| Compound | Space group | Case | Method | Remark | Result |
|---|---|---|---|---|---|
| Zr4CoNi3Si4 | Pm | - | WC | - | N(E) within ~0.4 eV of EF 0.581 states/eV per atom |
| MoSSe | - | 2D form, isotropic in-plane strain of +2% | HSE06@PBE | - | calculated VBM–CBM gap 1.62 eV |
| PdCo2Ni | P21/m | - | vdW-DF | doubtful: it includes the strain energy of another functional's geometry | E_f 0.10 eV per atom |
| monoclinic MnSb2S4 | C2/m | - | rev-vdW-DF2 | - | net spin moment 0.71 μ_B/atom |
| VNbCB | R3m | +2% uniaxial strain along [0001] | PBE | - | N(E) within ~0.2 eV of EF 0.494 states/eV per atom; ⟨vF⟩ 3.571 10⁵ m/s; strain energy Es 4.029 meV per atom; uniaxial stress (tension positive) 6.605 GPa |
| Mn2SSe | P-6m2 | under 15 GPa pressure | PET-OMat-S (machine-learned potential) | - | volume per atom 12.8 Å³ per atom |
| YTlO3 | R32 | - | MACE-MPA-0 (machine-learned potential) | - | bulk modulus B 128 GPa |
| NaMnAs | P4/nmm | +2.4% (110) biaxial strain, out-of-plane dimension fixed | PBEsol | - | calculated minimum direct band gap 0.388 eV |